First-principles data

Compound  Symmetry  lab value  Theory  Result
Ni2Ga2S5  P-3m1  -  r2SCAN+rVV10  ρ_calc 4.26 g/cm3; energy above the lowest-energy combination of other phases 2 meV/atom; cohesive energy per atom 4.16 eV/atom
Cl₄W  P-1, No. 2  Cl4W (orthorhombic): density = 4.624 g/cm³  r2SCAN+U+rVV10  ρ_calc 4.37 g/cm3; energy above the lowest-energy combination of other phases 33 meV/atom
Ga₂Pd₂Sr  I4/mmm, No. 139  -  DFT-r2SCAN  ρ_calc 7.23 g/cm3; DOS at E_F 0.506 per eV per atom
As₄BaFe₄Rb  P4/mmm, No. 123  -  DFT-r2SCAN  ρ_calc 5.58 g/cm3; energy above the lowest-energy combination of other phases 9 meV/atom; cohesive energy per atom 3.81 eV/atom; DOS at E_F 0.59 per eV per atom
NTcTi₃  Pm-3m, No. 221  -  DFT-r2SCAN  ρ_calc 6.21 g/cm3; energy above the lowest-energy combination of other phases 206 meV/atom; cohesive energy per atom 5.90 eV/atom; DOS at E_F 0.82 per eV per atom
CuIr₅Ta₂  P4/mmm, No. 123  -  DFT-PBE  ρ_calc 19.37 g/cm3; energy above the lowest-energy combination of other phases 35 meV/atom; cohesive energy per atom 7.61 eV/atom; DOS at E_F 0.46 per eV per atom
scheelite CrGdO₄  -  -  r2SCAN+U  ρ_calc 6.24 g/cm3; energy above the lowest-energy combination of other phases 10 meV/atom
Cu₅Te₂  R-3m, No. 166  -  rev-vdW-DF2  ρ_calc 7.61 g/cm3; energy above the lowest-energy combination of other phases 26 meV/atom; DOS at E_F 0.37 per eV per atom
FeIr3  Cmmm  FeIr3 (chengdeite, Pm-3m): density = 19.3 g/cm³ (X-ray density)  DFT-r2SCAN  ρ_calc 19.00 g/cm3; energy above the lowest-energy combination of other phases 7 meV/atom; cohesive energy per atom 6.62 eV/atom; DOS at E_F 0.80 per eV per atom
Cl₆FeW  Cm, No. 8  -  r2SCAN+U+rVV10  ρ_calc 3.82 g/cm3
LuO(SeH)  P4/nmm  -  r2SCAN+rVV10  ρ_calc 7.16 g/cm3; cohesive energy per atom 5.19 eV/atom
BaMn₂O₉P₂  C2, No. 5  -  r2SCAN+U  ρ_calc 4.03 g/cm3
LaNaO₂  Pmmn, No. 59  -  DFT-PBEsol  ρ_calc 5.05 g/cm3
ScBe2CN  C2/m  -  DFT-r2SCAN  ρ_calc 3.42 g/cm3; cohesive energy per atom 5.77 eV/atom
F₄LiMn  C2/c, No. 15  -  r2SCAN+U+rVV10  ρ_calc 3.61 g/cm3
Cs2CrTe2  P42/mcm  -  DFT-r2SCAN  ρ_calc 4.31 g/cm3; energy above the lowest-energy combination of other phases 36 meV/atom; cohesive energy per atom 2.77 eV/atom; DOS at E_F 0.56 per eV per atom
Ba₂Bi₂S₃Te₂  P-4m2, No. 115  -  r2SCAN+rVV10  ρ_calc 5.82 g/cm3; energy above the lowest-energy combination of other phases 81 meV/atom; cohesive energy per atom 3.85 eV/atom
CdAsO2F  P4/nmm  -  DFT-r2SCAN  ρ_calc 5.98 g/cm3; energy above the lowest-energy combination of other phases 215 meV/atom; cohesive energy per atom 3.55 eV/atom
InLu₂  P6₃/mmc, No. 194  -  DFT-r2SCAN  ρ_calc 9.91 g/cm3; energy above the lowest-energy combination of other phases -10 meV/atom; cohesive energy per atom 4.10 eV/atom; DOS at E_F 0.93 per eV per atom
RbAlF4  Cmcm  -  r2SCAN+rVV10  ρ_calc 3.58 g/cm3; energy above the lowest-energy combination of other phases 30 meV/atom; cohesive energy per atom 5.02 eV/atom
CaGa₂Pd  Cmcm, No. 63  -  DFT-r2SCAN  ρ_calc 6.27 g/cm3; cohesive energy per atom 3.67 eV/atom; DOS at E_F 0.42 per eV per atom
AlCoRuZr  P4₂/mmc, No. 131  -  DFT-r2SCAN  ρ_calc 7.88 g/cm3; energy above the lowest-energy combination of other phases 23 meV/atom; cohesive energy per atom 5.69 eV/atom; DOS at E_F 0.26 per eV per atom
MoV₂  Fmmm, No. 69  -  DFT-r2SCAN  ρ_calc 7.81 g/cm3; energy above the lowest-energy combination of other phases 33 meV/atom; cohesive energy per atom 5.06 eV/atom; DOS at E_F 1.04 per eV per atom
BCrO₃  C2/m, No. 12  -  DFT-PBE  ρ_calc 4.18 g/cm3; energy above the lowest-energy combination of other phases 127 meV/atom; cohesive energy per atom 5.99 eV/atom